Computed values

1. ordered HgS0.2Se0.8 [R3m, no. 160], (11-20) face, 8.6 Å thick: DFT (r2SCAN) ionization energy 5.53 eV